First-principles data

Crystal & Symmetry & System & Functional & Remark & Result \\
\hline
cubic ordered Ga$_{0.75}$Al$_{0.25}$P & P$\bar{4}$3m & W$_\text{Ga}$, alloy with an ordered atomic arrangement & r2SCAN with HSE06 band edges & - & most positive stable charge state 1 e; lowest value of q among the stable charge states -1 e \\
first-order saddle point on the gas-phase protolysis pathway from SiHClI$_{2}$ + HCl to SiCl$_{2}$I$_{2}$ + H$_{2}$ & - & reaction path with spin multiplicity 1 & ωB97X-D3(BJ) & - & imag. freq. (abs. value) 952 cm-1; bond length d_Si–H of the additional bond between the two reacting species 1.81 Å; order of the additional silicon-hydrogen bond between the two reacting species from Mayer analysis 0.20; Σq_Hirshfeld (atoms of reactant 1) 0.11 e \\
wurtzite AlN & P63mc & Al on N's site, net spin 0 μB at charge +4 and 1 μB at charge +3 & DFT-r2SCAN & the same atoms are lower as another defect; one charge is never the lowest (negative U); an unsure charge correction; such energies were too low in their lab check & vertical photoluminescence energy for electron capture at charge +4 1.89 eV; Franck-Condon photoionization energy for electron release from charge +3 4.42 eV; photon energy of vertical emission on hole capture at charge +3, if radiative 0.48 eV; Franck-Condon photoionization energy for hole release from charge +4 3.01 eV \\
amorphous Ga$_{2}$O$_{3}$ & - & O atom (bonded to 3 Ga; 3.20 Å from the defect) at interstitial H (charge -1; as H on metal; nearest metals Ga at 1.5 Å, Ga at 2.5 Å, Ga at 2.8 Å, Ga at 3.0 Å and Ga at 3.2 Å) & LAK on r2SCAN geometries & such values missed their lab check; a learned potential made the glass; usually not the lowest form at this charge; includes a lasting rearrangement of the glass & NQCC C_Q for ¹⁷O 4.99 MHz \\